Q: What does r2SCAN on r2SCAN+rVV10 geometries give for an O atom (bonded to O and 3 Hf of the surface) of adsorbed atomic O on fluorinated (-111) face of monoclinic-phase HfO2 carrying 18.3 fluorine atoms per square nanometer (coverage 0.76 per nm²) (remark: the surface is metastable, as it has a lower form; a bond of the surface opens)?
A: The ground-state Bader charge of O is -0.66 e.

Task: estimate the r2SCAN on r2SCAN+rVV10 geometries result for an O atom (bonded to H and O; donating an H bond to O) of intact adsorbed H2O2 on bare m-ZrO2(-111) surface (coverage 0.75 per nm²) (remark: at best metastable, as a reacted form is lower; less sure, as electrons probably drifted into a level that the hole pulls down).
Answer: Bader charge on core-ionised O, counting the hole's positive charge -0.38 e and increase in the adsorbate's Bader electron population with the core hole (an overestimate of the charge transfer) 0.36